Computed values

Calculations on tetragonal silver manganese indium telluride (AgMn₂InTe₄) (I4̄2m, #121) with DFT-PBE yield a formation enthalpy of -0.21 eV atom⁻¹.